| Formula | Symmetry | System | Functional | Remark | Result |
|---|---|---|---|---|---|
| gaseous AlMe2(OiPr)⁻ | - | doublet, anion of: isopropoxodimethylaluminium (DMAI) | ωB97X-D3(BJ) | the ion is at best metastable | zero-point energy 4.580 eV |
| aqueous equilibrium [Co(H2O)6]²⁺ + C2H4O7P2⁴⁻ ⇌ [Co(C2H4O7P2)(H2O)4]²⁻ + 2 H2O | - | ligand, in any protonation state: 1-hydroxyethane-1,1-diphosphonate | ωB97M-V/SMD//B3LYP-D4 with no outer waters | this method missed its lab check; the method's mean absolute error on like measurements is 8.1 log units | log10 of the complex formation constant at 25 °C 28.4; standard Gibbs free energy of reaction at 25 °C -162.0 kJ mol⁻¹ |
| SiHMe3 adsorbed on bare MgO(100) | - | coverage 0.71 per nm², intact | RPBE-D3//r²SCAN+rVV10 | not checked against measurements | binding energy to the surface (negative if bound) -0.65 eV |
| monoclinic (P21/c) ZrO2 with Sn on 6.25% of the cation sites and uncompensated vacancies on 3.12% of the O sites | - | stress-free, one quasi-random Zr30Sn2O62 cell | r²SCAN+rVV10 | - | effective coordination number of Sn 5.0; average bond length of Sn 2.262 Å; effective coordination number of Zr 6.6; average bond length of Zr 2.137 Å; effective coordination number of O 3.4; average bond length of O 2.141 Å |
| amorphous In-Ga-Zn oxide (In:Ga:Zn = 1:3:2) | - | O atom (bonded to 1 In, 2 Ga and 1 Zn; to 2 Ga and 1 Zn without the defect; 3.67 Å from the defect) at an O vacancy holding two H (charge 0; as two H on metals; the missing O was bonded to 2 In, 1 Ga and 1 Zn; nearest metals In at 1.6 Å, Ga at 1.8 Å, Zn at 2.7 Å, In at 3.3 Å and Ga at 3.8 Å) | r²SCAN | such values missed their lab check; a learned potential made the glass; the structure isn't a minimum in HSE06; includes a lasting rearrangement of the glass | ¹⁷O NMR quadrupolar coupling parameter C_Q 2.95 MHz; asymmetry η_Q of the quadrupole coupling tensor 0.37 |
| antipolar Pbca HfO2 (010) slab in vacuum (2 cation layers) | - | indices based on a 10.0 × 5.2 × 5.0 Å unit cell, bare surfaces | r²SCAN+rVV10 | not checked against measurements; the film left that phase as it relaxed, and what it became depends on the search | layer-resolved ECoN averaged over both slab faces, cation layer 1 from the surface 5.3 |
| gaseous GeH2(NMe2) | - | name: (dimethylamido)dihydridogermanium | ωB97M-V//ωB97X-D3(BJ) | not checked against measurements | vertical ionization energy 7.28 eV; AIE 6.45 eV; EA_v 0.76 eV; electron affinity E(optimized neutral) − E(optimized anion) 1.55 eV; anion VDE 2.38 eV |
| the gas-phase reaction SeEt2 + H2O → SeEt(OH) + C2H6 | - | - | transition-state theory on CCSD(T)//PBE0-D3(BJ) | not checked against measurements; the barrier from the reactants' complex may be much higher | log10 of the rate per molecule in s⁻¹ at a co-reactant partial pressure of 100 Pa and 200 °C -37.3; log10 of the rate per molecule in s⁻¹ at a co-reactant partial pressure of 100 Pa and 300 °C -30.2; log10 of the rate per molecule in s⁻¹ at a co-reactant partial pressure of 100 Pa and 400 °C -25.2 |
| gaseous MeSO3H | - | name: methanesulfonic acid | binary-encounter-Bethe (BEB) theory on Hartree-Fock orbitals with an ωB97M-V threshold | not checked against measurements | k_iz (Maxwellian, T_e = 2 eV) 5.2e-17 m³/s; k_iz (Maxwellian, T_e = 3 eV) 6.5e-16 m³/s; k_iz (Maxwellian, T_e = 5 eV) 6.2e-15 m³/s; k_iz (Maxwellian, T_e = 10 eV) 4.4e-14 m³/s |
| bare Ru(0001) | - | tricarbonyl(1,3-cyclohexadiene)ruthenium adsorbed on a full inhibitor layer of bis(dimethylamino)dimethylsilane (bound by SiMe2(NMe2)2 → SiC6H17N2* + ½ H2; 1.9 per nm²), less one molecule per cell,, 1.57 nm² cell, gas at 10 Pa | transition-state theory on rev-vdW-DF2//r²SCAN+rVV10 | not checked against measurements; with estimated vibrations | lg θ_eq for molecular adsorption at 250 °C, with no reactions considered 0.0 |
| B2H6 adsorbed on a clean amorphous InGaZnO4 surface | - | coverage 0.86 per nm², reacted: split into B2H5 (on O) and H (on O), 1 B-H bond opened | RPBE-D3//r²SCAN+rVV10 | not checked against measurements; electrons probably enter the slab's conduction band, so it's sensitive to the cell and method; one small patch, and a learned potential made the glass; other products may be lower | E_ads for reactive adsorption from the gas phase (negative if exothermic) -1.43 eV |
| gas-phase reaction CoCp(CO) + Si(OH)(CH3)(OSiH3)2 → CoH(OSi(CH3)(OSiH3)2)Cp(CO) | - | second reactant: a molecular model of a silanol beside a methyl; surface modeled: a low-k organosilicate | PBE0-D3(BJ)//ωB97X-D3(BJ) | not checked against measurements | H(TS) − H(separated reactants) at 298 K on the singlet (S = 0) surface 85.2 kJ mol⁻¹ |
| hydrogen at the Σ5 [001](310) symmetrical tilt grain boundary in fcc copper | - | interstitial solute, N/A = 4.95 nm⁻² | r²SCAN | - | shortest H-Cu contact 1.78 Å; q_Bader(H solute) -0.29 e; increase in normal expansion over the pure, solute-free grain boundary 0.16 Å |
| Pca2₁ ZrO2 with 6.25% Ce on the cation sites | - | epitaxial constraint: polar phase (111), biaxial strain -3%, orientation of lowest energy for this phase, 1 SQS, Zr30Ce2O64 | GGA-PBEsol | not checked against measurements | relative energy (polar Pca2_1 film = 0) -0.7 meV per formula unit |
| a-Si3N4 slab terminated by NH2 (4.3 nm⁻²) and NH (4.3 nm⁻²) | - | reaction [C7H5O2]* + Ru(EtCp)2 → EtCp* + [C7H5O2]Ru(EtCp) (Ru(EtCp)2 = bis(ethylcyclopentadienyl)ruthenium) at a full inhibitor layer of benzoic acid (bound by PhCOOH + NH2* → C7H5O2* + NH3; 4.3 per nm²), less one molecule per cell,, supercell area of 1.16 nm² | rev-vdW-DF2//r²SCAN+rVV10 | not checked against measurements; from a constrained structure, not a true saddle; its edge-sharing tetrahedra may be unusually reactive; one patch of a glass that a learned potential made; the slab has a lower form | apparent activation energy relative to the separated reactants 6.24 eV; barrier height measured from the adsorbed state 6.95 eV |
| Si dangling bond (backed by three Si) with As in place of the Si near the interface of SiO2 on Si0.75Ge0.25(001) strained to Si | - | in the Si0.75Ge0.25, 0.8 Å away from interface 2 | r²SCAN | one site in one model; shallow levels aren't counted | thermodynamically stable charge state for all Fermi levels in the Si0.75Ge0.25 gap 0.00 e |
| initial intermediate in aqueous-phase Si–O bond breaking by OH⁻ in the Si(OH)3–OSi(OH)3 cluster model of SiO2 | - | 6 further explicit waters, etchant at 1 mol/L, associative path; at this point: adduct | B3LYP-D4/C-PCM | - | silicon–oxygen separation along the bond to the leaving group 1.637 Å |
| 4H-SiC | P63mc | interstitial C next to interstitial C, 4H polytype, charge +2, Cs symmetry, atom: one of the defect's two C, with 2 C and 1 Si as neighbours | r²SCAN | - | ω_E (stiffest axis, all other atoms clamped) 1511 1/cm; ν̃_E (intermediate-stiffness axis, all other atoms fixed) 729 1/cm; Einstein wavenumber along the softest principal axis (all other atoms fixed) 375 1/cm |
| B27 titanium monosilicide | - | - | RPBE | not checked against measurements | ballistic conductance per unit area across the (111) plane 0.243 ×10¹⁵ S/m²; mean ballistic G/A, averaged over all planes 0.240 ×10¹⁵ S/m² |
| α-cristobalite SiO2(101) with 4.9 single silanols per nm² | - | band of the antisymmetric N-C stretch of CH3 bonded to N (mixed with the rock of CH3 bonded to N; skeletal bend at HfH bonded to five C, N and O; one mode per cell) at the reacting site after the step O-Hf(C5H5)(NMe2)2* → O-HfH(C5H5)(NMe2)* + MeN=CH2 (earlier: HfCp(NMe2)3 binds at O-H and loses NMe2 as HNMe2), 1.6 nm² cell | r²SCAN+rVV10 | the product may have lower forms | bond length averaged over the stretching bonds 1.450 Å; longitudinal interatomic force constant (Cartesian IFC) of the bond 20.2 eV/Å²; contribution of the assigned motion to the band 48 % |
| reaction CH2CHCHCH2* + O* → CH2CHCCH2* + OH* on the Rh(111) surface | - | - | rev-vdW-DF2 | - | stretched C-H bond length in the TS geometry (bond breaking) 1.46 Å; d_TS(H-O), forming bond 1.27 Å; rigid-slab imaginary frequency at the first-order saddle point, given as a positive number 1642 1/cm; Q_ads^TS (Bader, net) -0.84 e; ΔE_ZPE‡ for the forward reaction -0.20 eV |
| ZnEt2 adsorbed on hydroxylated bixbyite In2O3(111), with 3.4 bridging OH per nm² | - | adsorbed without dissociation, 0.56/nm² | r²SCAN+rVV10 | at best metastable, as a reacted form is lower in r2SCAN+rVV10; a bond of the surface opens | shortest bond length between an Zn atom of the adsorbate and an In atom of the surface 2.92 Å; shortest bond length between an Zn atom of the adsorbate and an O atom of the surface 2.01 Å; largest change in Zn-C bond length on adsorption 0.105 Å |
| interstitial O in amorphous In-Ga-Zn oxide (In:Ga:Zn = 2:1:1) | - | at a site where it rests at charge 0 as a peroxide ion, with O bonded to In at 2.19 Å, In at 2.19 Å, and O bonded to Zn at 1.94 Å, Zn at 2.04 Å | HSE06 (relaxed in HSE06) | a learned potential made the glass; not checked against measurements, and a related check on crystals missed; one site in one model | (0/-) CTL below the CBM 0.62 eV; (-/2-) CTL below the CBM 1.30 eV; (0/2-) CTL above the VBM 1.42 eV; (0/-) CTL above the VBM 1.76 eV; (-/2-) CTL above the VBM 1.08 eV |
| Si0.5Ge0.5(100)-(2×1) slab whose dimer atoms each carry one H | - | reaction Si-H* + WF6 → Si-WF5* + HF (ligand exchange on a hydrogen-ended surface), surface supercell of 1.22 nm² | transition-state theory on rev-vdW-DF2//r²SCAN+rVV10 | not checked against measurements; a higher saddle may lie on the way; one random arrangement of the alloy | log10 of the reaction rate per free site in s⁻¹ from the gas at 1 Torr and 100 °C -18.0; log10 of the reaction rate per free site in s⁻¹ from the gas at 1 Torr and 200 °C -13.9; log10 of the reaction rate per free site in s⁻¹ from the gas at 1 Torr and 300 °C -11.1; log10 of the reaction rate per free site in s⁻¹ from the gas at 1 Torr and 400 °C -9.2; log10 of the rate constant in s⁻¹ from the adsorbed state at 100 °C -10.7; log10 of the rate constant in s⁻¹ from the adsorbed state at 200 °C -5.9 |